DFT results

1. CoSb3 [Im-3], (301) surface, no spin: r²SCAN (remark: may be polar) surface energy γ 1.0 J/m2
2. Bi2Ge2O7(110) surface [Fd-3m]: r²SCAN (remark: may be polar) surface energy γ 0.9 J/m2